| Crystal | Space group | Method | Result |
|---|---|---|---|
| MoRe2Se4 | P-1 | r²SCAN+rVV10 | mass density 8.81 g/cm³; formation energy ΔEcp relative to the most competing phases -35 meV atom⁻¹; cohesive energy 5.24 eV/atom |
| NH4In2I3 | P3m1 | rev-vdW-DF2 | mass density 4.63 g/cm³ |
| TiNbS4 | Pmma | r2SCAN | mass density 3.66 g/cm³; formation energy ΔEcp relative to the most competing phases 101 meV atom⁻¹; cohesive energy 5.08 eV/atom; total density of states (TDOS) at EF 0.17 per eV per atom |
| Ag3HS2 | R-3m | r2SCAN | mass density 5.22 g/cm³; formation energy ΔEcp relative to the most competing phases 28 meV atom⁻¹ |